First-principles data

P63mc phase of GaN incorporating 2.7×10²¹ P atoms per cm³ in place of 6.25% of its N atoms, periodic array of neutral dopants, at the undoped r2SCAN lattice, no spin-orbit coupling by TASK on r²SCAN geometries (remark: not checked against measurements; the valence band edge is ill-defined) → calculated P p gap-level centroid, E − E_VBM 0.30 eV, calculated P-p impurity band bottom relative to EV -0.44 eV, calculated maximum energy of the P p level in the gap above the VBM 0.84 eV, occupied fraction of the P p-like level inside the energy gap 100 %, P share of the in-gap P p level 28 %